Calculations on amorphous InGaZnO₄ with one O atom replaced by F (charge -1, as a fluoride ion, with two electrons trapped near it, with F bonded to Zn at 2.11 Å, In at 2.25 Å, In at 2.33 Å, In at 2.58 Å) with r²SCAN (remark: a learned potential made the glass) yield a maximum harmonic wavenumber ν̃_max of the defect atoms, host held fixed of 345 1/cm and a Bader charge on that F atom of -0.82 e.